First-principles data

| Crystal | Symmetry | System | Functional | Lowest optical phonon at the zone centre (negative if imaginary) [cm⁻¹] |
|---|---|---|---|---|
| Ca2NH | P-3m1 | - | PET-OMAD-S (machine-learned potential) | 180.5 |
| CuPt-type InGaAs2 | - | - | GGA-PBE | 51.15 |
| BaCaTi2O6 | P4/mmm | - | rigid-ion Morse (force field) | 101.5 |
| BiSbSe3 | - | 2D form, +1% equibiaxial in-plane strain | MACE-MPA-0 (machine-learned potential) | 43.96 |
| Fe2NiCu | Cm | - | EAM (force field) | 101.9 |
| SnSi4C5 | P3m1 | -3.6% biaxial strain in the (0001) plane, other dimensions held | PET-OMat-S (machine-learned potential) | 55.80 |
| ZrSnS4 | P2/m | [001] axis strained uniaxially by -2% | PET-OMAD-S+D3(BJ) (machine-learned potential) | 56.10 |
| ZrSiC2 | R3m | - | PET-MAD-S 1.6+D3(BJ) (machine-learned potential) | 153.2 |
| Al2AsP | P-4m2 | in the unit cell of Ga2AsP | GGA-PBEsol | 114.1 |
| Cd2AsBr | P3m1 | - | GGA-PBEsol | 31.87 |
| anatase HfO2 | I4_1/amd | - | SevenNet-l3i5 (machine-learned potential) | 111.8 |
| YIn2BN4 | I4/mmm | - | GGA-PBE | -473.4 |